We ran WC on HoPdBi (F-43m) (remark: doubtful: the run may have ended in a false, metastable or unconverged electronic or spin state) and found that its net magnetization is 1.3 μB per atom.
When a (111) thin film of Y2Ni6B (roughly 9 angstroms thick, using the ordered phase's crystallographic axes, outermost yttrium atoms replaced by dysprosium) is calculated with PBEsol, the net magnetization is 0.5 μB per atom.
We ran GAM on a sheet of VPt3S3Se5 (Cm) (2 layers) and found that its net magnetization is 0.1 μB per atom.
When the (100) surface of KMnF3 (P21/m) (8.8 Å film) is calculated with PBEsol (remark: not the ground state), the net magnetization is 1.0 μB per atom.